## HgMoIr2 in P4/mmm
GW (G0W0 from PBEsol) results
calculated band-gap energy: 0.0 eV

## TiNiPt$_2$AlGa in Pmm2, no. 25, Pmm2 ordered phase, 0% dissimilar pairs
DFT (PBEsol) results
calculated band-gap energy: 0.0 eV

## MnBPb in P2$_1$/m, no. 11, ++−− spin pattern
HSE12s results
calculated band-gap energy: 0.0 eV

## gamma-Nb$_4$N$_3$
MS2 results
calculated band-gap energy: 0.0 eV
lab value: Nb4N3 (tetragonal, I4/mmm): band gap = 0 eV (a metal, no gap)

## CuFe6Ni7 in P4/mmm, at 1.5 GPa
DFT (PBEsol) results
calculated band-gap energy: 0.0 eV

## Sb$_2$Al$_2$NAs$_3$ in P$\bar{4}$m2, no. 115
hybrid DFT (HSE06) results
calculated band-gap energy: 0.0 eV

## Ge3Se2S in Amm2, +1.6% biaxial strain in the (001) plane
r2SCAN-L results
calculated band-gap energy: 0.0 eV

## In7GaSe4S4 in P3m1, at 0.5 GPa
evGW0@PBEsol results
calculated band-gap energy: 1.3 eV

## WIr$_5$ in Amm2, no. 38
BLYP results
calculated band-gap energy: 0.0 eV

## Cd2Zn5Te7 in R3m
hybrid DFT (HSE06) results
calculated band-gap energy: 1.8 eV

## TaPt$_2$S$_3$Se$_3$ in Cm, no. 8, +1.2% (100) biaxial strain
HSE06+D3(BJ) results
calculated band-gap energy: 0.0 eV

## SnPtS$_2$Te$_2$ in Imm2, no. 44, under uniaxial strain of +1% in the [010] direction
DFT (PBEsol) results
calculated band-gap energy: 0.0 eV

## Mg$_3$HgZn$_4$Te$_8$ in P3m1, no. 156
hybrid DFT (HSE06) results
calculated band-gap energy: 1.5 eV

## Ni$_4$SnSiO$_8$ in F$\bar{4}$3m, no. 216, ++−− spin pattern
r2SCANh results
calculated band-gap energy: 3.0 eV

## MgCdHg$_2$Se$_4$ in P3m1, no. 156, -3% (0001) biaxial strain
SOGGA results
calculated band-gap energy: 0.0 eV

## Sn2Pb11Si in R3m
DFT (LDA) results
calculated band-gap energy: 0.0 eV

## CuScF$_4$ in P$\bar{4}$3m, no. 215, at p = 4 GPa
hybrid DFT (HSE06) results
calculated band-gap energy: 3.1 eV

## C3H6S in P21/c
HISS results
calculated band-gap energy: 3.5 eV

## B₂Fe₃U in P6/mmm, +4.5% (0001) biaxial strain
DFT (PBEsol) results
calculated band-gap energy: 0.0 eV

## GeZr3SnO10 in R3m, on the lattice of HfZr3SnO10
DFT (r2SCAN) results
calculated band-gap energy: 1.8 eV

## scheelite-type YVO$_4$, -2.4% (100) biaxial strain
hybrid DFT (HSE06) results
calculated band-gap energy: 4.4 eV
lab value: unstrained YVO4 (I41/amd): optical gap = 4.0 eV (approximate absorption edge)

## In$_2$TeSe in Fmmm, no. 69, -0.75% (010) biaxial strain
GW (G0W0 from HSE06) results
calculated band-gap energy: 0.5 eV

## YGeNO$_2$ in Imma, no. 74
TM results
calculated band-gap energy: 1.8 eV

## SnGe$_4$SiN$_8$ in Pm, no. 6, applied [100]–[010] shear of +5.4%
HSE06@PBE results
calculated band-gap energy: 3.3 eV

## Rb$_2$GeBr$_3$Cl$_2$I in Cm, no. 8, Cm ordered phase, 60% dissimilar pairs
hybrid DFT (HSE06) results
calculated band-gap energy: 1.6 eV

## Ba$_2$AgSbO$_6$ in I4/m, no. 87, under uniaxial strain of -1.2% in the [001] direction
hybrid DFT (HSE06) results
remark: doubtful: the k-points may have missed a band edge, or a crossing of bands
calculated band-gap energy: 2.0 eV

## Cd$_3$HgS$_2$Te$_2$ in Pmm2, no. 25
hybrid DFT (HSE06) results
calculated band-gap energy: 1.1 eV

## SrMnSb$_2$ in P4/nmm, no. 129, +0.75% (001) biaxial strain
DFT (LDA) results
calculated band-gap energy: 0.0 eV

## Ge₄SSeTe₂ in I-4, #82
hybrid DFT (HSE06) results
calculated band-gap energy: 0.0 eV

## LuCr2AlO6 in R3
r2SCAN+rVV10 results
calculated band-gap energy: 2.4 eV

## InSb4Te7 in P-3m1, -1.6% biaxial strain in the (0001) plane
rev-vdW-DF2 results
calculated band-gap energy: 0.0 eV

## CrCoPt$_2$ in P4/mmm, no. 123, +3% (001) biaxial strain
DFT (PBEsol) results
remark: doubtful
calculated band-gap energy: 0.0 eV